Calculated properties

formula & theory & work per unit area to separate the interface into two free surfaces [J/m²] & shortest interatomic distance across the interface [Å] & interface dipole Δ [eV] \\
\hline
cubic ZnSe(110) grown on cubic NaCl(110), lattice match 3 & r2SCAN+rVV10 & 0.685 & 2.47 & 1.26 \\
rhombohedral RbErO2(0001) grown on tetragonal ScVO4(100) & r2SCAN+rVV10 & 0.519 & 2.98 & -3.46 \\